Calculated properties

crystal & space group & system & method & remark & result & experimental value \\
\hline
AlRbC$_2$O$_6$ & #148 & - & r2SCAN0 & - & calculated widest DOS gap near the Fermi level E$_F$ 7.990 eV; calculated energy gap between occupied and unoccupied states 7.990 eV & - \\
NiMnSc$_2$O$_6$ & #14 & - & r2SCAN+rVV10 & not the ground state & total magnetic moment per atom 0.50 Bohr magnetons per atom & - \\
(100)-oriented Ag$_2$RuV surface & #129 & film 8.8 angstroms in thickness & rev-vdW-DF2 & doubtful: it includes the strain energy of another functional's geometry & surface energy σ 1.96 J/m2 & - \\
Sn$_2$Pt$_7$Ba$_3$ & #12 & - & HISS & - & DOS within ~0.4 eV of E$_F$ 0.296 states/eV per atom & - \\
Bi$_5$SbS$_3$Te$_6$ & #8 & sheet, layer count 2 & r2SCAN+D3(BJ) & doubtful & valence band maximum below the vacuum level 4.93 eV & - \\
Ta4Ru3Al & P4/mmm & (110) surface, 6.3 Å film & r2SCAN+D3(BJ)-ATM & - & calculated band gap 0.00 eV & - \\
YbF$_3$ & - & (010) film, ~10 Å thick, outermost F replaced by Br & N12 & doubtful: the result may owe much to the strain of another method's geometry; 4f levels left out & calculated band gap 0.00 eV & - \\
(001)-oriented SnZrO$_4$ surface & #15 & film 3.8 angstroms in thickness & HISS & doubtful: it includes the strain energy of another functional's geometry & surface energy σ 1.07 J/m2 & - \\
IrSrSi & #129 & neutral H$_\text{i}$ center, 24-site supercell, all Δμ = 0 relative to the elemental phases & hybrid DFT (HSE06) & doubtful: it includes the strain energy of another functional's geometry & ΔE$_f$ -0.51 eV & - \\
MoW$_4$Ta$_3$ & #123 & - & PET-OMAD-S (machine-learned potential) & - & elastic constant C$_{44}$ 75.79 GPa; Poisson's ratio (Hill) 0.355; polycrystalline longitudinal elastic wave velocity v$_l$ 4.456 km/s; transverse wave speed c$_T$ in a polycrystalline solid 2.111 km/s; elastic Debye temperature θ$_D$ 279.0 K & - \\
W$_2$SeTe$_3$ & #6 & - & rVV10 & - & V/N 26.2 Å3/atom & - \\
(010)-oriented Zn$_3$MgO$_4$ surface & #11 & film 4.5 angstroms in thickness & hybrid DFT (HSE06) & - & electron affinity (EA) 4.22 eV & - \\
WMo2ReSe8 & Pm & sheet, 1 layer & optB86b-vdW & - & DOS within ~0.2 eV of E$_F$ 0.478 states/eV per atom & - \\
FeNaK$_2$O$_3$ & #67 & F$_\text{O}$ center (next to 1 Fe), 1 out of 12 & DFT (PBEsol) & - & calculated widest DOS gap near the Fermi level E$_F$ 1.122 eV; calculated energy gap between occupied and unoccupied states 1.122 eV & - \\
MoNb$_2$TaS$_8$ & #25 & neutral Va$_\text{S}$ center (site 1 of 4), 24-site supercell, all Δμ = 0 relative to the elemental phases & rVV10 & - & ΔE$_f$ 3.05 eV & - \\
WSiC2 & R3m & (11-20) surface, 9.3 Å film & DFT (PBEsol) & - & DOS within ~0.2 eV of E$_F$ 0.410 states/eV per atom & - \\
zinc-blende AlAs & F-43m & - & DFT (PBEsol) & - & formation energy from the elements -0.43 eV atom⁻¹ & formation enthalpy -116.3 kJ/mol (cubic, 298 K) \\
W2Ir3RhAl2 & I4mm & - & hybrid DFT (HSE06) & - & DOS within ~0.4 eV of E$_F$ 0.185 states/eV per atom; VRH shear modulus G 183.9 GPa; polycrystalline Young's modulus (Hill) 458.8 GPa; ω$_{max}$(Γ) of the simulation cell 383.0 cm-1; energy of mixing ΔE$_{mix}$ (reference states: WRh$_2$Al and WIr$_2$Al, both in space group P4/mmm) -4.902 meV per atom; Poisson's ratio (Hill) 0.248 & - \\
(100)-oriented MoTaSi surface & #62 & film 13.6 angstroms in thickness & DFT (PBEsol) & - & DOS within ~0.2 eV of E$_F$ 0.731 states/eV per atom & - \\
Ta2N & P-31m & Ge substituting for Ta, 5.56% Ge & hybrid DFT (HSE06) & - & DOS within ~0.4 eV of E$_F$ 0.259 states/eV per atom & - \\
P$_2$WO$_8$ & #12 & As$_\text{P}$ center (site 2 of 2), 1 out of 8 & rVV10 & - & substitutional energy 3.99 eV & - \\
NbLiO$_2$ & #194 & Pt$_\text{Li}$ center, 1 out of 8 & PET-MAD-S 1.6 (machine-learned potential) & - & substitutional energy 5.85 eV & - \\
Zn$_2$BaSi$_2$ & #139 & - & DFT (PBEsol) & - & DOS within ~0.2 eV of E$_F$ 0.189 states/eV per atom & - \\
(11$\bar{2}$0)-oriented Sc$_2$LaNO$_2$ surface & #164 & film 9.7 angstroms in thickness & DFT (r2SCAN) & - & surface energy σ 1.96 J/m2 & - \\